At the ωB97M-V//ωB97X-D3(BJ) level, the gas-phase ion-pair formation e⁻ + GeH3(iBu) → GeH3⁻ + iBu⁺ (rearranged) + e⁻ (remark: not checked against measurements) shows a thermochemical threshold energy at 0 K of 7.91 eV.

At the r²SCAN-D4//ωB97X-D3(BJ) level, dissociative electron attachment to gas-phase TaH2 yielding TaH⁻ + H (remark: not checked against measurements; a ground state's spin is unsure) shows a thermochemical threshold energy at 0 K of 2.14 eV.

According to ωB97M-V//ωB97X-D3(BJ), the gas-phase dissociative electron attachment e⁻ + SiBr(OMe)3 → SiBr(OMe)2⁻ + OCH3 (remark: not checked against measurements) has a thermochemical threshold energy at 0 K of 2.88 eV.

At the B2GP-PLYP-D3(BJ)//ωB97X-D3(BJ) level, the gas-phase ion-pair formation e⁻ + VO(OiPr)2 → V(OiPr)2⁺ + O⁻ + e⁻ (remark: not checked against measurements) shows a thermochemical threshold energy at 0 K of 11.75 eV.